amorphous HfO2 with 6.7 OH per nm², trichloro(cyclopentadienyl)hafnium adsorbed on a full inhibitor layer of aniline (bound by aniline + OH* → C6H6N* + H2O; 4.2 per nm²), 1.19 nm² cell, gas at 10 Pa
functional: transition-state theory on HSE06-D3(BJ)//r²SCAN+rVV10
remark: not checked against measurements; one patch of a glass that a learned potential made; with estimated vibrations
log10 θ_mol,eq (fractional, non-reactive) at 250 °C: -7.9

clean copper (111) surface, H2 adsorbed on a full inhibitor layer of CF3COOH (bound by CF3COOH → C2O2F3* + ½ H2; 6.1 per nm²), 1.48 nm² surface unit cell, gas-phase pressure of 10 Pa
functional: transition-state theory on optB88-vdW//r²SCAN+rVV10
remark: r2SCAN+rVV10 missed its lab check on layers' densities and losses
log10 θ_mol,eq (fractional, non-reactive) at 250 °C: -12.4

α-cristobalite SiO₂(101) surface with a single-silanol density of 4.9 nm⁻², (1-ethyl-1,4-cyclohexadiene)(ethylbenzene)ruthenium adsorbed, 1.63 nm² surface unit cell, gas-phase pressure of 10 Pa
functional: transition-state theory on r²SCAN+rVV10
remark: not checked against measurements
log10 θ_mol,eq (fractional, non-reactive) at 250 °C: -6.0

bare TiN(100), (ethylcyclopentadienyl)(pyrrolyl)ruthenium adsorbed on a full inhibitor layer of acetylacetone (enol) (bound by Hacac → C5H7O2* + ½ H2; 3.4 per nm²), 1.78 nm² cell, gas at 10 Pa
functional: transition-state theory on optB88-vdW//r²SCAN+rVV10
remark: not checked against measurements; its electronic state is in doubt; with estimated vibrations
log10 θ_mol,eq (fractional, non-reactive) at 250 °C: -7.9

clean tungsten (110) surface, MoCl5 adsorbed on a full inhibitor layer of octylphosphonic acid (bound by OctPO3H2 → PC8H18O3* + ½ H2; 5.4 per nm²), 1.48 nm² surface unit cell, gas-phase pressure of 10 Pa
functional: transition-state theory on optB88-vdW//r²SCAN+rVV10
remark: not checked against measurements; each molecule is taken to wait as the bound ion; the adsorbed precursor is ionized, so this holds only at about one per cell; with estimated vibrations
log10 θ_mol,eq (fractional, non-reactive) at 400 °C: -0.9

bare Ru(0001), tricarbonyl(trimethylenemethane)ruthenium adsorbed on a full inhibitor layer of hexafluoroacetylacetone (enol) (bound by Hhfac → C5HO2F6* + ½ H2; 2.5 per nm²), 1.57 nm² cell, gas at 10 Pa
functional: transition-state theory on optB88-vdW//r²SCAN+rVV10
remark: not checked against measurements; with estimated vibrations
log10 θ_mol,eq (fractional, non-reactive) at 250 °C: -8.8

amorphous Si3N4 with 4.3 NH2 and 4.3 NH per nm², tetrakis(dimethylamido)hafnium adsorbed on a full inhibitor layer of (3-aminopropyl)triethoxysilane (bound by APTES → SiC9H22NO3* + H*; 1.7 per nm²), 1.16 nm² cell, gas at 10 Pa
functional: transition-state theory on ωB97M-V//r²SCAN+rVV10
remark: not checked against measurements; one patch of a glass that a learned potential made; the reference layer relaxed to a lower form; the slab has a lower form; with estimated vibrations
log10 θ_mol,eq (fractional, non-reactive) at 250 °C: -10.8